DFT results

Task: estimate the MACE-MPA-0 (machine-learned potential) result for SrSnHf2O6 (strontium tin hafnium oxide) in No. 146.
Answer: V/N 16.0 Å3/atom

Q: What does HSE06 give for LiNbO3-type zinc metatitanate in No. 161?
A: The V/N is 10.3 Å3/atom.

Q: What does r²SCAN give for CaCoNiGe2 (calcium cobalt nickel germanide) in No. 119 (under biaxial strain of -2% in the (001) plane)?
A: The V/N is 16.0 Å3/atom.

Task: estimate the PET-OMat-S (machine-learned potential) result for Y3Rh2PtIn3 intermetallic in No. 189.
Answer: V/N 21.7 Å3/atom

Q: What does PBEsol give for Cr8Sn in I4/mmm?
A: The V/N is 12.3 Å3/atom.

Q: What does MACE-MPA-0 (machine-learned potential) give for Nb2Os intermetallic in No. 164?
A: The V/N is 16.7 Å3/atom.

Q: What does PET-MAD-S 1.6 (machine-learned potential) give for La2NP in P4/nmm (at 2 GPa)?
A: The V/N is 23.4 Å3/atom.

Task: estimate the PBEsol result for Sr2HfSe4 (strontium hafnium selenide) in No. 139.
Answer: V/N 28.6 Å3/atom

Q: What does r²SCAN give for Ti5Nb in P6/mmm?
A: The V/N is 17.3 Å3/atom.

Task: estimate the LDA result for Ag3CuSe2 (silver copper selenide) in No. 155 (under biaxial strain of -1.5% in the (11-20) plane).
Answer: V/N 19.4 Å3/atom

Task: estimate the Stillinger-Weber (force field) result for Hg5SSeTe3 in No. 160 (under biaxial strain of +1.6% in the (0001) plane).
Answer: V/N 31.2 Å3/atom

Q: What does PBEsol give for AuCd-type MoPt (uniaxial strain ∥ [100]: -1%)?
A: The V/N is 14.8 Å3/atom.

Task: estimate the r2SCAN+D3(BJ) result for TeSO4 in No. 15 (under an applied pressure of 8 GPa).
Answer: V/N 13.8 Å3/atom

Q: What does WC give for Zn4S3Te in No. 160 (under an applied pressure of 2 GPa)?
A: The V/N is 20.6 Å3/atom.

Q: What does PBEsol give for HfNbIr6 intermetallic in No. 225?
A: The V/N is 14.8 Å3/atom.

Task: estimate the MS2 result for YGe2 (yttrium germanide) in No. 191.
Answer: V/N 21.2 Å3/atom